{"formula": "Cu1 P1 Sr1", "sg": "P63/mmc", "xc": "r2SCAN meta-GGA", "volume [Å³ per atom]": 20.7}
{"formula": "Ba1 Mg1 O6 Sr1 Te1", "sg": "P4/nmm", "xc": "diffusion Monte Carlo on cohesion (with LDA's fixed nodes)", "cohesive energy by diffusion Monte Carlo [eV per atom]": 4.79}
{"formula": "PtP2", "sg": "C2/c", "xc": "HSE06 hybrid DFT", "formation energy [eV per atom]": -0.74}
{"formula": "mullite-type YMn2O5", "xc": "HSE06 hybrid DFT", "theoretical least direct gap [eV]": 3.22, "density [g/cm³]": 5.34, "energy above competing phases [meV/atom]": -54, "lab value": "optical gap 1.21 eV"}
{"formula": "Ba4 Nb3 O10", "sg": "I4/mmm", "xc": "r2SCAN meta-GGA", "volume [Å³ per atom]": 14.8}
{"formula": "Pd2Au5", "sg": "C2/c", "xc": "r2SCAN meta-GGA", "magnetic moment [μB per atom]": 0.00}
{"formula": "KAl2(PO4)2F·4H2O", "sg": "Pba2", "xc": "HSE06+D3", "magnetic moment [μB per atom]": 0.00}
{"formula": "Si1 Te1 Y2", "sg": "R-3m", "xc": "r²SCAN+rVV10", "magnetic moment [μB per atom]": 0.00}
{"formula": "Fe1 Nb4 P1(111) surface", "sg": "P4/nbm", "xc": "r2SCAN meta-GGA", "work function [eV]": 4.00}
{"formula": "Bi6 O8 S1", "sg": "R-3", "xc": "r2SCAN meta-GGA", "density [g/cm³]": 8.37, "energy above competing phases [meV/atom]": 26, "cohesive energy [eV/atom]": 3.80}
{"formula": "Al2 As4 Sr3", "sg": "C2/c", "xc": "r²SCAN+rVV10", "shear modulus [GPa]": 31, "Young's modulus [GPa]": 77}
{"formula": "barium tritelluride (BaTe3)", "sg": "P-421m", "xc": "HSE06 hybrid DFT", "theoretical band gap [eV]": 1.50}
{"formula": "Nb1 Re1 Ta2(331) surface", "sg": "Fm-3m", "xc": "r2SCAN meta-GGA", "work function [eV]": 4.17}
{"formula": "Ge6 Ir7 Sc4", "sg": "Im-3m", "xc": "r2SCAN meta-GGA", "energy given off on taking up N2 [eV per molecule]": 2.86, "mass that the first step takes up as N2 [%]": 2.8}
{"formula": "CsNaCdS2", "sg": "I-4m2", "xc": "HSE06 hybrid DFT", "theoretical least direct gap [eV]": 2.72}
{"formula": "KLiZrS3", "sg": "Cmcm", "xc": "HSE06 hybrid DFT", "formation energy [eV per atom]": -1.65}